First-principles data

crystal	system	method	remark	shortest distance from H to its first shell of neighbours [Å]	longest distance from H to its first shell of neighbours [Å]
brucite-type H2CdO2	-2.4% biaxial strain in the (0001) plane	PBE+D3(BJ)	doubtful	0.983	0.983